Computed values

crystal  space group  case  observed  theory  remark  result
LiRh  P-6m2  -  -  PBEsol  -  near-Fermi-level density of states (DOS, window half-width ≈ 0.2 eV) 0.764 states/eV per atom; average Fermi velocity 4.361 10⁵ m/s
Ru2Ni  #129  -  -  LDA  -  near-Fermi-level density of states (DOS, window half-width ≈ 0.2 eV) 1.205 states/eV per atom
InAgO  #123  -  -  AM05  -  near-Fermi-level density of states (DOS, window half-width ≈ 0.2 eV) 0.168 states/eV per atom; average Fermi velocity 7.079 10⁵ m/s
TaVCSi  #160  -  -  LDA  -  near-Fermi-level density of states (DOS, window half-width ≈ 0.2 eV) 0.873 states/eV per atom
Ti4Al2CN  #164  -0.5% [1-100] uniaxial strain  -  PBEsol  -  near-Fermi-level density of states (DOS, window half-width ≈ 0.2 eV) 0.450 states/eV per atom; energy difference ΔE with respect to the unstrained lattice 0.304 meV per atom; applied uniaxial stress (σ > 0 for tension) -1.402 GPa
osbornite (TiN)  -  uniaxial [111] strain of -3.6%, laterally clamped  -  PBE  -  near-Fermi-level density of states (DOS, window half-width ≈ 0.2 eV) 0.403 states/eV per atom; average Fermi velocity 7.228 10⁵ m/s; energy difference ΔE with respect to the unstrained lattice 20.34 meV per atom; applied uniaxial stress (σ > 0 for tension) -18.99 GPa
L12 Cu3Au  Pm-3m  on the lattice of Co3Au  unstrained Cu3Au (L1_2, Pm-3m): C11 = 187 GPa (single crystal, 298 K); unstrained Cu3Au (fcc, Fm-3m): Young's modulus = 114.74 GPa (polycrystal); unstrained Cu3Au (fcc, Pm-3m): C12 = 138.3 GPa (single crystal, ordered)  AM05  -  near-Fermi-level density of states (DOS, window half-width ≈ 0.2 eV) 0.267 states/eV per atom; average Fermi velocity 8.939 10⁵ m/s; Hill-averaged shear modulus GH 65.27 GPa; VRH Young's modulus 178.5 GPa; elastic constant C11 259.4 GPa; elastic constant C12 206.7 GPa
Si5C4Ge  Cm  +6.75% shear strain between [100] and [010]  -  PBEsol  -  near-Fermi-level density of states (DOS, window half-width ≈ 0.2 eV) 0.109 states/eV per atom
W3Nb2  #12  same cell size and shape as W3Mo2  -  PBEsol  -  near-Fermi-level density of states (DOS, window half-width ≈ 0.2 eV) 0.458 states/eV per atom
Ni3In3Sn2  #25  -  -  PBEsol  -  near-Fermi-level density of states (DOS, window half-width ≈ 0.2 eV) 0.443 states/eV per atom
Ti2PdPtSi4  #6  -  -  WC  doubtful  near-Fermi-level density of states (DOS, window half-width ≈ 0.2 eV) 0.307 states/eV per atom
CoCuSi2  Pmc21  -  -  PBE  -  near-Fermi-level density of states (DOS, window half-width ≈ 0.2 eV) 0.300 states/eV per atom